Calculated properties

formula	system	theory	remark	result
F/Mo(100) at a coverage of 2.5 atoms/nm²	recoil ejection of F from the surface, outermost surface F, 2-fold coordinated to Mo, one run after a 5.9 eV kick straight out along the normal, lateral cell area 0.79 nm², 0 K	r2SCAN molecular dynamics	the fragment may still share charge with the slab where its flight was stopped	magnetic moment within the F's atomic spheres (at 7.17 fs) 0.00 μB; magnetic moment within the F's atomic spheres (at 15.37 fs) 0.00 μB; magnetic moment within the F's atomic spheres (at 23.37 fs) 0.00 μB; magnetic moment within the F's atomic spheres (at 34.65 fs) 0.00 μB; magnetic moment within the F's atomic spheres (at 47.72 fs) 0.35 μB
reconstructed F-terminated a-Al2O3 surface	recoil ejection of F from the surface, 9.44 eV F recoil perpendicular to and away from the surface, site 1.58 Å below the outermost atom, 2 F–Al surface bonds, cell area 1.11 nm², 0 K, one run	r2SCAN molecular dynamics	a learned potential made the glass	magnetic moment within the F's atomic spheres (at 60.2 fs) 0.48 μB